We ran r²SCAN with spin–orbit coupling on electron carriers in FeSi2 (No. 64) (remark: The undoped crystal's own electrons and holes change the coefficient by 10 μV/K or more up to 10¹⁸ per cm³ at 600 K and up to 10¹⁹ at 900 K, and the second set's often at heavier doping and lower temperature too. Those values, of which some even have their sign reversed, hang on the gap, and on giving electrons and holes the same relaxation time. HSE06 gives these bands a gap of 1.60 eV) and found that its 300 K Seebeck coefficient when doped to 1e+18 carriers per cubic centimeter is -749 μV K⁻¹, its 300 K Seebeck coefficient when doped to 1e+19 carriers per cubic centimeter is -551 μV K⁻¹, its 300 K Seebeck coefficient when doped to 1e+20 carriers per cubic centimeter is -353 μV K⁻¹ and its 300 K Seebeck coefficient when doped to 1e+21 carriers per cubic centimeter is -161 μV K⁻¹. When electron carriers in Ga2Ca2GeO7 (No. 4) is calculated with HSE06 with spin–orbit coupling, the 300 K Seebeck coefficient when doped to 1e+18 carriers per cubic centimeter is -377 μV K⁻¹, the 300 K Seebeck coefficient when doped to 1e+19 carriers per cubic centimeter is -188 μV K⁻¹ and the 300 K Seebeck coefficient when doped to 1e+20 carriers per cubic centimeter is -57 μV K⁻¹. When electron carriers in Zn6VO16P3 (No. 1) is calculated with HSE06 with spin–orbit coupling (remark: The electrons are so heavy that they may hop rather than move in bands, which the calculation assumes), the 300 K Seebeck coefficient when doped to 1e+18 carriers per cubic centimeter is -728 μV K⁻¹, the 300 K Seebeck coefficient when doped to 1e+19 carriers per cubic centimeter is -530 μV K⁻¹, the 300 K Seebeck coefficient when doped to 1e+20 carriers per cubic centimeter is -330 μV K⁻¹ and the 300 K Seebeck coefficient when doped to 1e+21 carriers per cubic centimeter is -125 μV K⁻¹. When valence-band holes in dehydroxylated pyrophyllite (Al2Si4O11) is calculated with r²SCAN with spin–orbit coupling (remark: The holes are so heavy that they may hop rather than move in bands, which the calculation assumes), the 300 K Seebeck coefficient when doped to 1e+18 carriers per cubic centimeter is 690 μV K⁻¹, the 300 K Seebeck coefficient when doped to 1e+19 carriers per cubic centimeter is 492 μV K⁻¹, the 300 K Seebeck coefficient when doped to 1e+20 carriers per cubic centimeter is 294 μV K⁻¹ and the 300 K Seebeck coefficient when doped to 1e+21 carriers per cubic centimeter is 104 μV K⁻¹. We ran HSE06 with spin–orbit coupling on valence-band holes in Tl3BSe3 (No. 11) and found that its 300 K Seebeck coefficient when doped to 1e+18 carriers per cubic centimeter is 467 μV K⁻¹, its 300 K Seebeck coefficient when doped to 1e+19 carriers per cubic centimeter is 271 μV K⁻¹, its 300 K Seebeck coefficient when doped to 1e+20 carriers per cubic centimeter is 98 μV K⁻¹ and its 300 K Seebeck coefficient when doped to 1e+21 carriers per cubic centimeter is 28 μV K⁻¹. We ran r²SCAN with spin–orbit coupling on holes in GaTe (R3m) (remark: The undoped crystal's own electrons and holes change the coefficient by 10 μV/K or more up to 10¹⁸ per cm³ at 600 K and up to 10¹⁹ at 900 K, and the second set's often at heavier doping and lower temperature too. Those values hang on the gap, and on giving electrons and holes the same relaxation time. r2SCAN usually makes a gap too narrow. HSE06 gives these bands a gap of 0.87 eV) and found that its 300 K Seebeck coefficient when doped to 1e+18 carriers per cubic centimeter is 350 μV K⁻¹, its 300 K Seebeck coefficient when doped to 1e+19 carriers per cubic centimeter is 169 μV K⁻¹ and its 300 K Seebeck coefficient when doped to 1e+20 carriers per cubic centimeter is 55 μV K⁻¹. We ran r²SCAN with spin–orbit coupling on electron carriers in CsH5P2O6 (No. 15) and found that its 300 K Seebeck coefficient when doped to 1e+18 carriers per cubic centimeter is -574 μV K⁻¹, its 300 K Seebeck coefficient when doped to 1e+19 carriers per cubic centimeter is -378 μV K⁻¹, its 300 K Seebeck coefficient when doped to 1e+20 carriers per cubic centimeter is -192 μV K⁻¹ and its 300 K Seebeck coefficient when doped to 1e+21 carriers per cubic centimeter is -69 μV K⁻¹. When valence-band holes in Sc4Ba3O9 (No. 148) is calculated with HSE06 with spin–orbit coupling, the 300 K Seebeck coefficient when doped to 1e+18 carriers per cubic centimeter is 569 μV K⁻¹, the 300 K Seebeck coefficient when doped to 1e+19 carriers per cubic centimeter is 373 μV K⁻¹, the 300 K Seebeck coefficient when doped to 1e+20 carriers per cubic centimeter is 196 μV K⁻¹ and the 300 K Seebeck coefficient when doped to 1e+21 carriers per cubic centimeter is 108 μV K⁻¹. When valence-band holes in CuNa2P (No. 63) is calculated with r²SCAN with spin–orbit coupling (remark: The undoped crystal's own electrons and holes change the coefficient by 10 μV/K or more up to 10¹⁹ per cm³ at 900 K, and the second set's often at heavier doping and lower temperature too. Those values hang on the gap, and on giving electrons and holes the same relaxation time. r2SCAN usually makes a gap too narrow. HSE06 gives these bands a gap of 1.31 eV), the 300 K Seebeck coefficient when doped to 1e+18 carriers per cubic centimeter is 544 μV K⁻¹, the 300 K Seebeck coefficient when doped to 1e+19 carriers per cubic centimeter is 354 μV K⁻¹, the 300 K Seebeck coefficient when doped to 1e+20 carriers per cubic centimeter is 204 μV K⁻¹ and the 300 K Seebeck coefficient when doped to 1e+21 carriers per cubic centimeter is 65 μV K⁻¹. We ran HSE06 with spin–orbit coupling on valence-band holes in Re2BiO6 (No. 15) and found that its 300 K Seebeck coefficient when doped to 1e+18 carriers per cubic centimeter is -11 μV K⁻¹, its 300 K Seebeck coefficient when doped to 1e+19 carriers per cubic centimeter is -11 μV K⁻¹, its 300 K Seebeck coefficient when doped to 1e+20 carriers per cubic centimeter is -11 μV K⁻¹ and its 300 K Seebeck coefficient when doped to 1e+21 carriers per cubic centimeter is -14 μV K⁻¹. We ran r²SCAN with spin–orbit coupling on electron carriers in Ag2BaSiSe4 (No. 121) (remark: The undoped crystal's own electrons and holes change the coefficient by 10 μV/K or more up to 10¹⁸ per cm³ at 900 K, and the second set's often at heavier doping and lower temperature too. Those values hang on the gap, and on giving electrons and holes the same relaxation time. r2SCAN usually makes a gap too narrow. HSE06 gives these bands a gap of 1.21 eV) and found that its 300 K Seebeck coefficient when doped to 1e+18 carriers per cubic centimeter is -282 μV K⁻¹, its 300 K Seebeck coefficient when doped to 1e+19 carriers per cubic centimeter is -113 μV K⁻¹ and its 300 K Seebeck coefficient when doped to 1e+20 carriers per cubic centimeter is -31 μV K⁻¹. We ran r²SCAN with spin–orbit coupling on valence-band holes in CuMgLaP2 (No. 156) (remark: The undoped crystal's own electrons and holes change the coefficient by 10 μV/K or more up to 10¹⁸ per cm³ at 600 K and up to 10¹⁹ at 900 K, and the second set's often at heavier doping and lower temperature too. Those values hang on the gap, and on giving electrons and holes the same relaxation time. r2SCAN usually makes a gap too narrow. HSE06 gives these bands a gap of 1.03 eV) and found that its 300 K Seebeck coefficient when doped to 1e+18 carriers per cubic centimeter is 494 μV K⁻¹, its 300 K Seebeck coefficient when doped to 1e+19 carriers per cubic centimeter is 299 μV K⁻¹, its 300 K Seebeck coefficient when doped to 1e+20 carriers per cubic centimeter is 126 μV K⁻¹ and its 300 K Seebeck coefficient when doped to 1e+21 carriers per cubic centimeter is 45 μV K⁻¹.